Simulation summary

Si(100) slab with Cl surface coverage of 1.7 atoms per square nanometre, built from the bare p(2×2) surface with buckled dimers, 1.18 nm² surface cell by r²SCAN+rVV10 (remark: from a provisional projection) → mean ICOHP for Cl-Si pairs where the added Cl binds to 1 Si -7.04 eV, ICOBI_avg (Cl–Si) for added Cl with 1 Cl–Si bonds 0.89
amorphous In-Ga-Zn-O (In:Ga:Zn = 5:1:3), O atom (bonded to 2 In, 1 Ga and 1 Zn; 3.21 Å from the defect) at an O vacancy holding one H (charge +1; as H on metal; the missing O was bonded to 3 In and 1 Zn; nearest metals In at 1.9 Å, In at 2.5 Å, In at 2.5 Å, Zn at 2.6 Å and In at 3.3 Å) by HSE06 on r²SCAN geometries (remark: such values missed their lab check; a learned potential made the glass; includes a lasting rearrangement of the glass) → nuclear quadrupole coupling constant C_Q of ¹⁷O 1.35 MHz
amorphous TiO2 with 4.1 OH/nm², tetrakis(dimethylamido)titanium adsorbed on a full inhibitor layer of aniline (bound by aniline + OH* → C6H6N* + H2O; 2.7 per nm²), less one molecule per cell,, 1.46 nm² supercell by transition-state theory on r²SCAN+rVV10 (remark: not checked against measurements; one patch of a glass that a learned potential made; with estimated vibrations) → molecular desorption activation energy from the local Arrhenius slope at 250 °C 1.52 eV, log10 of the prefactor of molecular desorption in s⁻¹ at 250 °C 21.4, log10 of the first-order rate constant for molecular desorption in s⁻¹ at 150 °C 3.2, log10 of the first-order rate constant for molecular desorption in s⁻¹ at 250 °C 6.7, log10 of the first-order rate constant for molecular desorption in s⁻¹ at 350 °C 9.0
α-quartz SiO2(0001) with 9.7 geminal silanols per nm², band of the Si-O stretch of OH bonded to Si (mixed with the motion of the slab's own bonds; the lower in wavenumber of 2 such; one mode per cell), cell area 1.4 nm² by rev-vdW-DF2 → average length of the bonds undergoing the stretching vibration 1.650 Å
substitution step from [WO2F2(H2O)2] + HF to [WOF3(OH)(H2O)] + H2O in water by PBE0-D3(BJ)/SMD//B3LYP-D4 with 12 explicit outer waters (remark: not checked against measurements, and ωB97M-V/SMD's mean absolute error on binding constants is 1.8 log units) → common logarithm of the reaction equilibrium constant at 25 °C -0.4
single gas-phase pair of neutral F and Ca atoms, state: lowest found, energy reference: free atoms by scalar-relativistic PBE0 (remark: not checked against measurements) → interaction energy at a separation of 0.125 Å 9156.6 eV, interaction energy at a separation of 0.15 Å 6725.3 eV, interaction energy at a separation of 0.2 Å 3922.3 eV, interaction energy at a separation of 0.25 Å 2454.1 eV, interaction energy at a separation of 0.3 Å 1632.2 eV, interaction energy at a separation of 0.35 Å 1146.8 eV
amorphous SiO2 with one OH group to six Si (modelled as Si36O75H6), one Ne atom, at one cell's lowest site, centred 3.27 Å from the nearest atom of the undisturbed glass, closest contact Ne to O 3.27 Å, at rest by r²SCAN+rVV10 (remark: the glass is a bond-switching model) → highest harmonic normal-mode frequency of the gas species with the glass network fixed 50 1/cm
an isolated pair of neutral Ar and Mn atoms, lowest electronic state found by scalar-relativistic r²SCAN → highest occupied molecular orbital (HOMO) energy at r = 0.2 Å -4.03 eV, highest occupied molecular orbital (HOMO) energy at r = 0.25 Å -4.88 eV, highest occupied molecular orbital (HOMO) energy at r = 0.3 Å -4.02 eV, highest occupied molecular orbital (HOMO) energy at r = 0.35 Å -3.50 eV, highest occupied molecular orbital (HOMO) energy at r = 0.4 Å -3.82 eV, highest occupied molecular orbital (HOMO) energy at r = 0.45 Å -3.85 eV
H2* + F* → HF* + H* on the mixed aluminum–rhodium-terminated (110) surface of RhAl by r²SCAN+rVV10//rev-vdW-DF2 (remark: not checked against measurements) → ΔrE for separately adsorbed species 0.73 eV
wurtzite ZnO, F_O, q = +1, C3v by PBEsol at r²SCAN's lattice → interatomic distance d_F–Zn from the defect F, averaged over 4 adjacent Zn atoms 2.172 Å
bare cubic TaN(100), distorted, Si atom (bonded to 3 C and Cl) of intact adsorbed SiMe3Cl, coverage 0.65 per nm² by r²SCAN ΔSCF on r²SCAN+rVV10 geometries (remark: not checked against measurements; the thin slab distorts; the surface is metastable, as it has a lower form; the slab is probably too thin, so it may be 0.4 eV off; at best metastable, as a reacted form is lower) → initial-state part of the Si 2p3/2 shift (relative to Si bonded to 3 C and Cl in gaseous SiMe3Cl, after adding the adsorbate-free surface's work function) 1.13 eV
indium zinc oxide (amorphous, 1 In per 3 Zn), O atom (bonded to 2 In and 2 Zn; 3.29 Å from the defect) at interstitial H (charge -1; as a hydroxyl; nearest metals Zn at 2.4 Å, Zn at 2.5 Å, Zn at 2.6 Å, Zn at 2.6 Å and Zn at 2.7 Å) by DFT-r2SCAN (remark: not checked against measurements; a learned potential made the glass; it may ionize in a larger cell; metals trap two of the electrons, and in HSE06 such forms are almost never as stable as charge +1; without the cell's charged background, about 0.2 eV higher per unit of positive charge; with the core hole its sign may differ) → O 1s BE shift (initial state only) vs. mean O BE of the defect-free film -0.05 eV, change in the atom's initial-state O 1s binding energy on introducing the defect 0.01 eV
gas-phase dissociative electron attachment e⁻ + InMe2(OiPr) → InMe(OiPr)⁻ + CH3 by r²SCAN-D4//ωB97X-D3(BJ) (remark: not checked against measurements) → reaction threshold energy from thermochemistry at 0 K 0.66 eV
SiMe3Cl adsorbed on Ir(111), with a quarter layer of O in fcc hollows (2×2), coverage 0.98 per nm², reacted: split into SiC3H9 (on O) and Cl (on Ir), 1 Si-Cl bond opened by r²SCAN+rVV10 (remark: not checked against measurements; other products may be lower) → reactive chemisorption energy, gas-phase reference (negative = exothermic) -1.62 eV
a free-standing (001) film of 6 cation layers cut from β (C2/m) Ga2O3, indexed on a 12.2 × 3.0 × 5.8 Å cell, 2×1 cell, with 5 H2O taken up on each face per 37 Å² cell by r²SCAN+rVV10 (remark: not checked against measurements; some molecules are loosely bound and turn easily; sensitive to the arrangement of H; the k-mesh can miss a band edge) → EA (bulk band edge, mean of both faces) 5.29 eV
rutile TiO2 with 1 Al for Ti and 1 Ta for Ti in 8 formula units, lowest arrangement found, (110) film clamped to the lattice of MoO2, space group Cm, the ideal rutile cell's axes a ≤ b by DFT-PBEsol (remark: the same calculation in r2SCAN+rVV10 missed its lab check; for one orientation of the dopants; the cell is polar, so this may be a frozen ferroelectric's response; r2SCAN+rVV10 missed a lab check of how strain shifts anatase's soft mode; undoped rutile TiO2 comes out much too soft) → soft phonon frequency for polarization along a 35 1/cm, soft phonon frequency for polarization along b 35 1/cm, c-axis soft-mode frequency 115 1/cm, proportion of the ionic dielectric response along a arising from the soft phonon 0.21, soft-mode fraction of the ionic dielectric constant along b 0.21, Δε_soft/ε_ion along c 0.29